Computed values

| compound | space group | case | functional | remark | result |
|---|---|---|---|---|---|
| monoclinic HfTiO4 | C2/m | (0 0 1) face, 13.1 Å film | GGA-PBE | - | calculated smallest valence-to-conduction band gap at the same k-point 3.284 eV |
| ZrSiC2 | P3m1 | Sc substituting for Zr (site 1 of 2), 1 in 8 | GGA-PBE | - | energy of substitution 0.81 eV |
| 1T-HfS2 | P-3m1 | sheet, 5 layers | GLLB-SC | - | calculated smallest valence-to-conduction band gap at the same k-point 2.863 eV |
| HfTi7Si8 | Pm | Nb substituting for Ti (site 7 of 7), 1 in 14 | r²SCAN | - | cell parameter a 5.029 Å; lattice parameter b 3.654 Å; c 13.12 Å; average of the 7 shortest interatomic distances from the doping site 2.648 Å; change in cell volume per atom 0.217 % |
| monoclinic Ag2CO3 | P2_1/m | (0 0 1) face, 9.8 Å film | GGA-PBEsol | - | ionization potential (IP) 6.13 eV |
| trigonal TaMoS3Te | P3m1 | - | r2SCAN+D3(BJ)-ATM | doubtful | electronic density of states near the Fermi level (within about 0.4 eV) 0.356 states/eV per atom |
| monoclinic Ge7Si5 | Cm | - | PET-MAD-S 1.6 (machine-learned potential) | - | G_VRH 46.02 GPa; VRH Young's modulus 114.8 GPa; Poisson's ratio (Voigt–Reuss–Hill average) 0.247; empirically estimated Vickers hardness 6.949 GPa |
| Rh | - | (0 0 1) face, 11.5 Å film | PW91 | doubtful: it includes the strain energy of another functional's geometry | surface energy per unit area 2.30 J m-2 |